## Ga<sub>3</sub>AlP<sub>4</sub> (gallium aluminum phosphide) [P-43m], substitutional iron impurity at the gallium site, ordered alloy
r2SCAN with HSE06 band edges results
remark: less sure for a partly filled d or f shell; this method missed its lab check
transition level above valence band (0/-1): 1.06 eV
transition level below conduction band (0/-1): 1.23 eV

## Ga-on-Al substitution close to the Al<sub>2</sub>O<sub>3</sub>/GaN(0001) heterointerface, interface 2, GaN (000-1) (N face)/amorphous Al<sub>2</sub>O<sub>3</sub>, d = 0.9 Å into the Al<sub>2</sub>O<sub>3</sub>, site bonded to 1 N + 3 O atoms
HSE06 hybrid DFT results
remark: one site in one model
net spin moment (charge state 0): 0.00 μB
length of the Ga atom's shortest bond, to O (charge state 0): 1.779 Å
intrinsic atomic orbital (IAO) charge of the Ga atom (charge state 0): 1.10 e

## amorphous Ga-Zn-O with Ga:Zn = 2:1, O atom (bonded to 3 Ga at 1.84 to 2.10 Å), defect-free quenched configuration #8
r2SCAN meta-GGA results
remark: such values missed their lab check; a learned potential made the glass
quadrupole coupling C_Q of ¹⁷O: 4.86 MHz
field-gradient asymmetry η: 0.89

## CH<sub>3</sub> loss from Al(CH<sub>3</sub>)<sub>3</sub>* to give Al(CH<sub>3</sub>)<sub>2</sub>* and CH<sub>3</sub>* on Rh(211) with a pre-existing adlayer of 7.5 CH<sub>3</sub> per nm², simulation cell of 1.07 nm² in the surface plane
rev-vdW-DF2 results
remark: this method missed its lab check on clean surfaces' barriers; the layer rearranges into a higher form than its reference, and a lower one may exist
energy of the transition state relative to the gas-phase reactant: 0.51 eV